First-principles data

r²SCAN run on HfZrO4 [Pc], W on Hf's site, net spin 0 μB at charge +2 and 1 μB at charge +1 (remark: such values missed their lab check) finished: PL band width W(0 K) for electron capture by the +2 state = 0.49 eV
optB86b-vdW run on a stack of MoSe2, MoSe2 and WSe2 (bottom to top) in AbA BaB AbA stacking, sites lettered from the bottom, anions in capitals, strained to a common lattice (remark: not checked against measurements) finished: valence band maximum with respect to the top-surface vacuum level = -5.184 eV, CBM energy referenced to the top-surface vacuum level = -4.141 eV
HSE06 on r2SCAN geometries run on amorphous In-Ga-Zn oxide (In:Ga:Zn = 1:3:2), Ga atom (with a share of the trapped electrons; neighbours O at 1.85, 2.01 and 2.08 Å; nearest metal Zn at 2.57 Å; 1.59 Å from the defect) at an O vacancy holding one H (charge -1; as H on metal; the missing O was bonded to 1 In, 1 Ga and 1 Zn; nearest metals Zn at 1.5 Å, Ga at 1.6 Å, In at 2.4 Å, Ga at 3.1 Å and Zn at 3.3 Å) (remark: such values missed their lab check; a learned potential made the glass; the structure isn't a minimum in HSE06; metals trap two of the electrons, and in HSE06 such forms are almost never as stable as charge +1) finished: ⁷¹Ga quadrupole coupling constant (C_Q) = -30.0 MHz, η (EFG) = 0.59
ωB97X-D3(BJ) run on gaseous InMe2(SiMe3)⁺, doublet, cation of: dimethyl(trimethylsilyl)indium finished: stockholder (Hirshfeld) charge on In = 0.67 e, charge per CH3 ligand (Hirshfeld) = -0.04 e, Hirshfeld charge on the trimethylsilyl ligand = 0.42 e, Hirshfeld spin population on the In atom = 0.27, Hirshfeld spin on each CH₃ ligand = 0.08, Hirshfeld spin population on the trimethylsilyl ligand = 0.57
r²SCAN run on H interstitial near the interfaces of Hf0.5Zr0.5O2 on SiO2 on Si(001), 0.3 Å into the amorphous SiO2 from interface 4, the lower (001) face of Si against SiO2, bonded to 1 O at charge +1, bonded to 1 Si at charge -1, Fermi level at the VBM of Si, against H2 molecules (remark: one site in one model; not checked against measurements) finished: ΔEf, charge state +1 = 0.68 eV, ΔEf, charge state 0 = 1.44 eV
r²SCAN run on amorphous In-Ga-Zn oxide (In:Ga:Zn = 2:1:2), O atom (bonded to 2 Ga and 1 Zn; 2.92 Å from the defect) at an O vacancy holding two H (charge 0; as two H on metals; the missing O was bonded to 1 In, 1 Ga and 2 Zn; nearest metals Zn at 2.0 Å, Zn at 2.0 Å, Ga at 2.5 Å, In at 2.8 Å and Zn at 3.1 Å) (remark: such values missed their lab check; a learned potential made the glass; includes a lasting rearrangement of the glass) finished: oxygen-17 quadrupolar coupling C_Q = 5.58 MHz, η (EFG) = 0.36
r2SCAN ΔSCF run on In-Ga-Zn oxide (amorphous, 4:2:3 metal atomic ratio), In atom (with a share of the trapped electrons; neighbours O at 2.13, 2.15, 2.16 and 2.37 Å; nearest metal Zn at 2.78 Å; 2.76 Å from the defect) at an O vacancy holding one H (charge -1; as H on metal; the missing O was bonded to 2 In and 2 Zn; nearest metals In at 2.1 Å, Zn at 2.2 Å, Zn at 2.3 Å, In at 2.4 Å and In at 2.8 Å) (remark: not checked against measurements; a learned potential made the glass; it may ionize in a larger cell; metals trap two of the electrons, and in HSE06 such forms are almost never as stable as charge +1; without the cell's charged background, about 0.2 eV higher per unit of positive charge) finished: ΔEB(In 3d) with respect to the pristine-film In average = -0.99 eV
RPBE//r2SCAN+rVV10 run on mono-H-terminated Si(100)-(2×1) (one H bonded to each dimer atom), etch step (*Si)2SiF2 + HF(g) → (*Si)SiF3 + *SiH (HF breaking the Si-Si back bond; once the site has reacted with 1 HF), 1.18 nm² supercell (remark: not checked against measurements) finished: adsorption energy of the reactant in the initial state, negative when bound = 0.02 eV, reaction energy relative to the separated reactants = -0.74 eV
optB86b-vdW run on a parallel bilayer of SnSe2 on ZrSe2 sliding from AbC AbC to AbC BcA stacking, sites lettered from the bottom, anions in capitals, strained to a common lattice (remark: not checked against measurements; sensitive to the choice of valence shells) finished: interlayer binding energy (in AbC AbC stacking) = 22.07 meV/Å², sliding barrier (out of AbC AbC stacking) = 28.89 meV per unit cell, sliding barrier per area (out of AbC AbC stacking) = 2.315 meV/Å², sliding barrier (out of AbC BcA stacking) = 5.85 meV per unit cell, peak interlayer shear stress (out of AbC AbC stacking) = 430 MPa
rev-vdW-DF2//r2SCAN+rVV10 run on a-Al2O3 with a surface OH coverage of 7.2 per nm², reaction MoCl5 → MoCl4* + Cl* at a full inhibitor layer of 1-octanethiol (bound by OctSH + OH* → C8H17S* + H2O; 4.5 per nm²), less one molecule per cell,, surface cell area 1.11 nm² (remark: not checked against measurements; a product has no bond to the surface, and might desorb; a surface atom is drawn up, over an unknown barrier; one patch of a glass that a learned potential made; the slab has a lower form) finished: ΔE, separated reactants → adsorbed products = -0.36 eV
optB88-vdW//rev-vdW-DF2 run on I adlayer on the mixed Co/Si-terminated CoSi2(110) surface, supercell area of 1.21 nm² (remark: not checked against measurements) finished: average formation energy per adsorbate with respect to I2 gas, 5.8 adsorbates/nm² = -1.42 eV, average formation energy per adsorbate with respect to I2 gas, 6.6 adsorbates/nm² = -1.34 eV, average formation energy per adsorbate with respect to I2 gas, 7.4 adsorbates/nm² = -1.29 eV
rev-vdW-DF2 run on CCHCH2CCCHCHC/Ir(111) adsorption system finished: net Bader charge of the adsorbate = -0.81 e, ΔΦ (after minus before adsorption) at one adsorbate per 1.03 nm² = -1.24 eV, highest harmonic vibrational frequency of the adsorbate = 3093 cm^-1
r²SCAN run on ceria (CeO2) [Fm-3m], As on O's site finished: d_min(As–O), q = +7 = 1.87 Å, As dopant offset from the lattice site at q = +7 = 0.01 Å, d_min(As–O), q = +5 = 1.77 Å, As dopant offset from the lattice site at q = +5 = 0.40 Å, d_min(As–O), q = +3 = 1.80 Å, As dopant offset from the lattice site at q = +3 = 0.44 Å
r2SCAN+rVV10 run on a-HfO2 with a surface OH coverage of 6.7 per nm², reaction [C2H2N3]* + Hf(NMe2)4 → NMe2* + [C2H2N3]Hf(NMe2)3* (Hf(NMe2)4 = tetrakis(dimethylamido)hafnium) at a full inhibitor layer of 1,2,4-triazole (bound by triazole + OH* → C2H2N3* + H2O; 4.2 per nm²), less one molecule per cell,, surface cell area 1.19 nm² (remark: not checked against measurements; from a constrained structure, not a true saddle; one patch of a glass that a learned potential made) finished: saddle-point energy relative to the isolated reactants = -0.03 eV, activation barrier from the adsorbed state = 1.20 eV
binary-encounter-Bethe (BEB) theory on Hartree-Fock orbitals with an ωB97M-V threshold run on gaseous Si(NH3), name: amminesilicon (remark: not checked against measurements) finished: electron-impact total ionization cross section (TICS) at 8 eV = 1.21 Å², electron-impact total ionization cross section (TICS) at 10 eV = 2.50 Å², electron-impact total ionization cross section (TICS) at 12 eV = 3.65 Å², electron-impact total ionization cross section (TICS) at 15 eV = 4.98 Å², electron-impact total ionization cross section (TICS) at 20 eV = 6.41 Å², electron-impact total ionization cross section (TICS) at 30 eV = 8.06 Å²
RPBE//PBE0-D3(BJ) run on gas-phase reaction NHNH → NHN + H (remark: not checked against measurements) finished: reaction enthalpy at 298 K = 239.2 kJ/mol